Computed values

With r2SCAN+rVV10, we obtain for Au2(SeO3)2(SeO4) [Cmc21] an averaged Au self-IFC of 472 N/m, an averaged Se self-IFC of 598 N/m and an averaged O self-IFC of 260 N/m. Calculations on Ti7TaC8 [Fm-3m] with DFT (r2SCAN) yield an rms atomic displacement of titanium per Cartesian direction at 298 K of 0.050 Å, an rms atomic displacement of tantalum per Cartesian direction at 298 K of 0.045 Å and an rms atomic displacement of carbon per Cartesian direction at 298 K of 0.056 Å. Calculations on Mn2CrO4 [C2/c] (T = 600 K) with r2SCAN+U yield a lattice contribution to the thermal conductivity of 8.1 W m⁻¹ K⁻¹, a lattice thermal conductivity κ_pure of isotopically pure material of 8.1 W m⁻¹ K⁻¹, a lattice thermal conductivity including grain-boundary scattering (100 nm grains) of 5.6 W m⁻¹ K⁻¹, a phonon thermal diffusivity D_ph of 2.3 mm²/s, a constant-volume heat capacity of 3.50 MJ/(m³ K) and a heat-capacity-weighted mean anharmonic linewidth relative to frequency (%) of 2.4. With r2SCAN + SOC, we obtain for mobile holes (h⁺) in LiBr·H2O [Cmcm] a maximum power factor per unit relaxation time (PF/τ) at 300 K of 27 ×10¹⁰ W/(m K² s), a maximum power factor per unit relaxation time (PF/τ) at 600 K of 52 ×10¹⁰ W/(m K² s) and a maximum power factor per unit relaxation time (PF/τ) at 900 K of 62 ×10¹⁰ W/(m K² s).